{"formula": "aqueous Si-O scission with HF2⁻ as the etching species (Si(OSiH3)F2-OSiH3 cluster for SiO2)", "case": "associative pathway, 4 additional explicit waters, etchant concentration 1 mol/L", "xc": "ωB97M-V/SMD//B3LYP-D4", "remark": "this method missed its lab check; rough, as its top isn't a saddle", "Gibbs energy barrier at 25 °C (largest rise from the reactants or any minimum reached first) [kJ/mol]": 26.5, "log10 of the Eyring rate per bond in s⁻¹ (25 °C, 1 mol/L of etchant)": 8.1}
{"formula": "(101)-oriented α-cristobalite SiO2 with a single-silanol surface concentration of 4.9 × 10¹⁴ cm⁻²", "case": "O atom (in C3H9O4Si; bonded to C and Si; accepting an H bond from O) of the adsorbed product of the step O-SiMe2(OMe)* + O3 → O-SiMe(OMe)(OOOMe)* (earlier: SiMe2(OMe)2 binds at O-H and loses OMe as MeOH), adsorbate coverage of 0.61 per nm²", "xc": "r2SCAN ΔSCF on r2SCAN+rVV10 geometries", "remark": "not checked against measurements; the product may have lower forms", "core-level O 1s binding-energy shift (relative to O bonded to C and Si in gaseous SiMe2(OMe)2) [eV]": 0.83, "initial-state part of the O 1s shift (relative to O bonded to C and Si in gaseous SiMe2(OMe)2) [eV]": 1.49, "final-state (screening) part of the O 1s shift (relative to O bonded to C and Si in gaseous SiMe2(OMe)2) [eV]": -0.66}
{"formula": "amorphous Ga-Zn oxide (Ga:Zn = 2:1)", "case": "Ga atom (with a share of the trapped electrons; neighbours O at 1.87, 1.95 and 2.01 Å; nearest metal Zn at 2.49 Å; 1.68 Å from the defect) at an O vacancy (charge 0; the missing O was bonded to 2 Ga and 1 Zn; nearest metals Zn at 1.6 Å, Ga at 1.7 Å, Ga at 2.4 Å, Ga at 3.1 Å and Ga at 3.2 Å)", "xc": "DFT-r2SCAN", "remark": "such values missed their lab check; a learned potential made the glass", "quadrupole coupling C_Q of ⁷¹Ga [MHz]": -30.8, "field-gradient asymmetry η": 0.54}
{"formula": "bare α-Al2O3(0001)", "case": "W atom (in F4W; bonded to 4 F, and to 3 O of the surface) of the adsorbed product of the step WF5* → WF4* + F* (earlier: WF6 dissociates at its bond to F), coverage 0.73 per nm²", "xc": "r2SCAN on r2SCAN+rVV10 geometries", "remark": "the product may have lower forms", "Bader charge of W (ground state) [e]": 3.16}